With r2SCAN+rVV10, we obtain for BaRh2Sb (#166) a calculated SOC-corrected band gap of 0.00 eV.
Calculations on HfPdSi (#11) with HSE06 yield a calculated SOC-corrected band gap of 0.00 eV.
Calculations on NbPtGa (#187) with r2SCAN yield a calculated SOC-corrected band gap of 0.00 eV.
With HSE06, we obtain for Ca3Au2Zn2P4 (#164) a calculated SOC-corrected band gap of 0.00 eV.
With r2SCAN, we obtain for NiIr2 (I4/mmm) a calculated SOC-corrected band gap of 0.00 eV.
Calculations on PbPdNpSe3 (#11) with r2SCAN+rVV10 yield a calculated SOC-corrected band gap of 0.00 eV.
With r2SCAN+rVV10, we obtain for NaCeAuSe3 (P21/m) a calculated SOC-corrected band gap of 0.00 eV.
With r2SCAN+rVV10, we obtain for RbKHgZnAs2 (P3m1) a calculated SOC-corrected band gap of 0.00 eV.
With r2SCAN+U, we obtain for TlNiO3 (#62) a calculated SOC-corrected band gap of 0.00 eV.
Calculations on Ca3Pt4Ge4 (#71) with r2SCAN yield a calculated SOC-corrected band gap of 0.00 eV.
With r2SCAN+rVV10, we obtain for Ta2IrSe6 (C2/m) a calculated SOC-corrected band gap of 0.00 eV.
Calculations on YZrPt6 (#123) with r2SCAN yield a calculated SOC-corrected band gap of 0.00 eV.
With HSE06, we obtain for Mn5SnBr12 (#12) a calculated SOC-corrected band gap of 3.45 eV.
With r2SCAN+rVV10, we obtain for Na2CeSnBr8 (#10) a calculated SOC-corrected band gap of 0.00 eV.
Calculations on Mg2PdAgAu4 (#123) with r2SCAN yield a calculated SOC-corrected band gap of 0.00 eV.
With r2SCAN, we obtain for Hf2TaRh (#123) a calculated SOC-corrected band gap of 0.00 eV.
With HSE06, we obtain for Sr2Sn2AsP (P4mm) a calculated SOC-corrected band gap of 0.00 eV.
With r2SCAN, we obtain for ScMg2Pt (Cmcm) a calculated SOC-corrected band gap of 0.00 eV.
With r2SCAN, we obtain for TiTa2Rh5 (Pbam) a calculated SOC-corrected band gap of 0.00 eV.
Calculations on Li8Ti4O11 (P1) with HSE06 yield a calculated SOC-corrected band gap of 1.45 eV.
With HSE06, we obtain for ScPd2Sb (Fm-3m) a calculated SOC-corrected band gap of 0.00 eV.
With r2SCAN+rVV10, we obtain for La6Bi3Sb2Te (#12) a calculated SOC-corrected band gap of 0.00 eV.
With HSE06, we obtain for HI2 (C2/m) a calculated SOC-corrected band gap of 0.00 eV.
With r2SCAN, we obtain for Ni4InSb (#63) a calculated SOC-corrected band gap of 0.00 eV.